First-principles data

[PBEsol] AlGeP (space group P3m1): formation energy = -0.33 eV per atom
[r2SCAN] Na2HfCl2Br4 (space group C2/m): formation energy = -1.91 eV per atom
[r2SCAN+D3(BJ)] Al₄TeSeS₂ (space group R3m): formation energy = -0.78 eV per atom
[PET-OMat-S (machine-learned potential)] HfNi4Al3 (space group P4/mmm): formation energy = -0.60 eV per atom
[HSE06] BaCu2Al (space group P63/mmc): formation energy = -0.22 eV per atom
[PET-OMat-S (machine-learned potential)] Ti₂PtAl₃ (space group P3m1): formation energy = -0.33 eV per atom
[HSE06] K2SCl6 (space group C2/m): formation energy = -0.99 eV per atom
[PBEsol+D3(BJ)] KGaGeS4 (space group I-4): formation energy = -0.87 eV per atom
[LDA] InS (space group Fmm2): formation energy = -0.63 eV per atom [experimental value: InS (Pnnm): formation enthalpy -138.1 kJ/mol (298.15 K)]
[LDA] Cs₃Tl₂InO₆ (space group C2/m) (remark: doubtful: it includes the strain energy of another functional's geometry): formation energy = -1.45 eV per atom
[MACE-MPA-0 (machine-learned potential)] CaAl₄O₇ (space group C2/c): formation energy = -3.22 eV per atom [experimental value: formation enthalpy -4023.8 kJ/mol (298 K)]
[LDA] LaSc₂Ga₂N₅ (space group R-3m) (remark: doubtful: it includes the strain energy of another functional's geometry): formation energy = -1.19 eV per atom
[PBEsol] Ga₄SiGeS₂ (space group I-4): formation energy = -0.29 eV per atom
[r2SCAN] Pb2NiN2 (space group Fmmm): formation energy = 0.58 eV per atom
[HSE06] SrCa₃SiGeO₈ (space group C2): formation energy = -2.86 eV per atom
[HSE06] Ta₂RuV₂N₅ (space group P3m1): formation energy = -0.74 eV per atom